Sr$_2$NiCu$_3$Si$_2$ (strontium nickel copper silicide) (space group No. 156), (11$\bar{2}$0) slab, 8.1 Å thick | DFT-HSE06 (remark: doubtful: it includes the strain energy of another functional's geometry) | surface energy per unit area: 1.04 J/m²